DFT results

crystal, system, theory, result
Si + Ru system (two neutral atoms in free space), "lowest electronic state found, unrestricted calculation", scalar-relativistic r²SCAN, expectation value of S² (0.5 Å apart) 2.00; expectation value of S² (0.6 Å apart) 2.01; expectation value of S² (0.7 Å apart) 2.01; expectation value of S² (0.8 Å apart) 2.01; expectation value of S² (0.9 Å apart) 2.01; expectation value of S² (1 Å apart) 0.00
an isolated pair of neutral S and Fe atoms, "lowest electronic state found, spin-unrestricted", scalar-relativistic r²SCAN, expectation value of S² (0.5 Å apart) 0.00; expectation value of S² (0.6 Å apart) 0.00; expectation value of S² (0.7 Å apart) 2.01; expectation value of S² (0.8 Å apart) 2.02; expectation value of S² (0.9 Å apart) 2.02; expectation value of S² (1 Å apart) 2.02
Te + Ba system (two neutral atoms in free space), "lowest electronic state found, unrestricted calculation", scalar-relativistic r²SCAN, expectation value of S² (1.4 Å apart) 2.01; expectation value of S² (1.5 Å apart) 2.00; expectation value of S² (1.6 Å apart) 2.00; expectation value of S² (1.8 Å apart) 2.00; expectation value of S² (2 Å apart) 0.00; expectation value of S² (2.2 Å apart) 0.00
Be + Ne system (two neutral atoms in free space), "lowest electronic state found, unrestricted calculation", scalar-relativistic r²SCAN, expectation value of S² (0.6 Å apart) 0.00; expectation value of S² (0.7 Å apart) 0.00; expectation value of S² (0.8 Å apart) 0.00; expectation value of S² (0.9 Å apart) 0.00; expectation value of S² (1 Å apart) 0.00; expectation value of S² (1.1 Å apart) 0.00
an isolated pair of neutral B and Ga atoms, "lowest electronic state found, spin-unrestricted", scalar-relativistic r²SCAN, expectation value of S² (0.1 Å apart) 0.00; expectation value of S² (0.125 Å apart) 0.00; expectation value of S² (0.15 Å apart) 0.00; expectation value of S² (0.2 Å apart) 0.00; expectation value of S² (0.25 Å apart) 0.00; expectation value of S² (0.3 Å apart) 0.00
O + Ca system (two neutral atoms in free space), "lowest electronic state found, unrestricted calculation", scalar-relativistic r²SCAN, expectation value of S² (0.35 Å apart) 1.00; expectation value of S² (0.4 Å apart) 1.00; expectation value of S² (0.45 Å apart) 1.00; expectation value of S² (0.5 Å apart) 2.00; expectation value of S² (0.6 Å apart) 2.00; expectation value of S² (0.7 Å apart) 0.35
Ba + Hg system (two neutral atoms in free space), "lowest electronic state found, unrestricted calculation", scalar-relativistic r²SCAN, expectation value of S² (1.5 Å apart) 2.01; expectation value of S² (1.6 Å apart) 2.01; expectation value of S² (1.8 Å apart) 2.01; expectation value of S² (2 Å apart) 2.01; expectation value of S² (2.2 Å apart) 2.01; expectation value of S² (2.4 Å apart) 2.01
Kr + Xe system (two neutral atoms in free space), "lowest electronic state found, unrestricted calculation", scalar-relativistic r²SCAN, expectation value of S² (1.3 Å apart) 2.00; expectation value of S² (1.4 Å apart) 0.00; expectation value of S² (1.5 Å apart) 0.00; expectation value of S² (1.6 Å apart) 0.00; expectation value of S² (1.8 Å apart) 0.00; expectation value of S² (2 Å apart) 0.00
Se + Te system (two neutral atoms in free space), "lowest electronic state found, unrestricted calculation", scalar-relativistic r²SCAN, expectation value of S² (1.3 Å apart) 2.01; expectation value of S² (1.4 Å apart) 2.01; expectation value of S² (1.5 Å apart) 2.01; expectation value of S² (1.6 Å apart) 2.01; expectation value of S² (1.8 Å apart) 2.01; expectation value of S² (2 Å apart) 2.01
Cl + Hf system (two neutral atoms in free space), "lowest electronic state found, unrestricted calculation", scalar-relativistic r²SCAN, expectation value of S² (0.7 Å apart) 0.75; expectation value of S² (0.8 Å apart) 0.75; expectation value of S² (0.9 Å apart) 0.75; expectation value of S² (1 Å apart) 0.77; expectation value of S² (1.1 Å apart) 3.76; expectation value of S² (1.2 Å apart) 3.76
Ti + Hf system (two neutral atoms in free space), "lowest electronic state found, unrestricted calculation", scalar-relativistic r²SCAN, expectation value of S² (1.3 Å apart) 1.00; expectation value of S² (1.4 Å apart) 1.00; expectation value of S² (1.5 Å apart) 1.01; expectation value of S² (1.6 Å apart) 1.01; expectation value of S² (1.8 Å apart) 2.01; expectation value of S² (2 Å apart) 2.02
an isolated pair of neutral Si and Tl atoms, "lowest electronic state found, spin-unrestricted", scalar-relativistic r²SCAN, expectation value of S² (0.25 Å apart) 0.76; expectation value of S² (0.3 Å apart) 0.75; expectation value of S² (0.35 Å apart) 0.75; expectation value of S² (0.4 Å apart) 0.75; expectation value of S² (0.45 Å apart) 0.75; expectation value of S² (0.5 Å apart) 0.75
Zn + Bi system (two neutral atoms in free space), "lowest electronic state found, unrestricted calculation", scalar-relativistic r²SCAN, expectation value of S² (0.8 Å apart) 0.75; expectation value of S² (0.9 Å apart) 0.75; expectation value of S² (1 Å apart) 0.76; expectation value of S² (1.1 Å apart) 0.76; expectation value of S² (1.2 Å apart) 0.76; expectation value of S² (1.3 Å apart) 0.76
O + Cl system (two neutral atoms in free space), "lowest electronic state found, unrestricted calculation", scalar-relativistic r²SCAN, expectation value of S² (0.8 Å apart) 0.76; expectation value of S² (0.9 Å apart) 0.76; expectation value of S² (1 Å apart) 0.76; expectation value of S² (1.1 Å apart) 0.76; expectation value of S² (1.2 Å apart) 0.76; expectation value of S² (1.3 Å apart) 0.76
H + Sn system (two neutral atoms in free space), "lowest electronic state found, unrestricted calculation", scalar-relativistic r²SCAN, expectation value of S² (0.25 Å apart) 3.75; expectation value of S² (0.3 Å apart) 3.75; expectation value of S² (0.35 Å apart) 3.75; expectation value of S² (0.4 Å apart) 3.75; expectation value of S² (0.45 Å apart) 3.75; expectation value of S² (0.5 Å apart) 3.75
Si + W system (two neutral atoms in free space), "lowest electronic state found, unrestricted calculation", scalar-relativistic r²SCAN, expectation value of S² (1.2 Å apart) 2.01; expectation value of S² (1.3 Å apart) 6.02; expectation value of S² (1.4 Å apart) 6.02; expectation value of S² (1.5 Å apart) 6.03; expectation value of S² (1.6 Å apart) 6.04; expectation value of S² (1.8 Å apart) 6.07